| compound | space group | case | functional | remark | Ea for diffusion in the a–b plane, formation energy included, stoichiometric material at 300 °C [eV] | Q∥c (formation plus migration), stoichiometric crystal at 300 °C [eV] |
|---|---|---|---|---|---|---|
| molybdenum disilicide (MoSi2) | I4/mmm | Mo interstitial (Mo_i) | DFT-PBEsol | the same calculation in r2SCAN missed its lab check on diffusion in compounds; its lowest form is Mo on Si's site plus Si interstitial; a lower path may exist; may not be converged with the cell's size | 9.79 | 11.07 |